Be3TeS2 (space group Cmc21) / DD-RSH-CAM with spin-orbit coupling / calculated band gap: 4.1 eV
Mg2SeS (space group #160) / DD-r²SCANH with spin-orbit coupling / calculated band gap: 4.6 eV
ZnGaPS (space group #160) / hybrid DFT (HSE06) / calculated band gap: 2.8 eV
CuAu-ordered GaAlN2 (space group P-4m2) / DFT (r2SCAN) / calculated band gap: 3.4 eV
K6O2Se (space group #162) / hybrid DFT (HSE06) / calculated band gap: 2.0 eV
Mg3VS4 (space group #123) / hybrid DFT (HSE06) / calculated band gap: 2.8 eV
CaGeO3 perovskite (space group Pnma) / hybrid DFT (HSE06) / calculated band gap: 3.9 eV
Pb3InTe4 (space group #225) / r²SCAN+rVV10 / calculated band gap: 0.1 eV